DFT results

## HgMg2 in P6_222, (11-20) facet
r2SCAN results
E_surf: 0.65 J/m2

## Au4Pt in R-3m, (01-12) facet
r2SCAN results
E_surf: 1.04 J/m2

## Al2PdAgO4 in R-3m, (10-14) facet
r2SCAN results
E_surf: 1.13 J/m2

## Nb5Ti in P-3m1, (11-20) facet
r2SCAN+rVV10 results
E_surf: 2.43 J/m2

## Ag2HgSiSe3S in Cm, (110) surface
r2SCAN+rVV10 results
E_surf: 0.41 J/m2

## B25C6N25 in Pm, (10-2) facet
r2SCAN+rVV10 results
remark: may be polar
E_surf: 1.17 J/m2

## CuAgBaSiTe4 in I-4, (110) facet
r2SCAN results
E_surf: 0.34 J/m2

## Sn4Bi3 in I-43d, (211) surface
r2SCAN+rVV10 results
E_surf: 0.49 J/m2

## GaCsSCl2 in Immm, (101) facet
r2SCAN results
E_surf: 0.05 J/m2

## Sn2In6Cd2AsP9 in C2, (401) facet
r2SCAN+rVV10 results
E_surf: 0.89 J/m2

## MgIn2SnN4 in Pmn21, (010) surface
r2SCAN+rVV10 results
E_surf: 1.69 J/m2

## ScV2MoC3H in C2/m, (100) facet
r2SCAN results
E_surf: 1.58 J/m2

## MnCrV2Si in Cm, (001) facet
r2SCAN results
E_surf: 2.28 J/m2

## Pd3GeO8 in R-3m, (11-23) facet
r2SCAN results
remark: may be polar
E_surf: 1.51 J/m2

## CsSnBi in C2221, (110) surface
r2SCAN results
E_surf: 0.17 J/m2

## AlCu3GeS5 in P2_1, (10-1) facet
r2SCAN results
remark: may be polar
E_surf: 0.40 J/m2

## Ni3Ge in P6_3/mmc, (10-11) facet, ISPIN = 1
r2SCAN results
E_surf: 1.89 J/m2

## Pb2Re2O9 in C2/c, (010) surface
r2SCAN results
E_surf: 0.08 J/m2

## GaNaGeSi2As2 in R3m, (0001) facet
r2SCAN+rVV10 results
E_surf: 0.54 J/m2

## MoTc4Si3 in I4/mcm, (211) surface
r2SCAN results
E_surf: 2.34 J/m2

## Mg6SeS5 in C2/m, (131) facet
r2SCAN results
E_surf: 0.46 J/m2

## BF13SOC2 in P1, (011) facet
r2SCAN+D4 results
E_surf: 0.06 J/m2

## SnPd5Si in P4/mmm, (100) facet
r2SCAN results
E_surf: 1.55 J/m2

## SrSbO2Br in Cmcm, (010) facet
r2SCAN results
E_surf: 0.36 J/m2

## InLu3O6 in R-3, (11-23) facet
r2SCAN results
E_surf: 1.45 J/m2

## AlCu4Si in P3m1, (10-12) facet
r2SCAN results
remark: perhaps lowered by a distortion
E_surf: 1.06 J/m2

## GaCo in R-3, (10-11) facet
r2SCAN results
E_surf: 1.74 J/m2

## NdCrOSe2 in C2/m, (201) surface
r2SCAN results
E_surf: 0.72 J/m2

## LaSnBi in Cmcm, (130) surface
r2SCAN results
E_surf: 0.70 J/m2

## Zn2Al3SiAsTe7 in Pm, (110) surface
r2SCAN results
E_surf: 0.35 J/m2

## GaAl3P2S3 in P21, (100) surface
r2SCAN results
E_surf: 0.58 J/m2

## Nb3LiO5F6 in C2/c, (001) facet
r2SCAN results
remark: may be polar
E_surf: 0.52 J/m2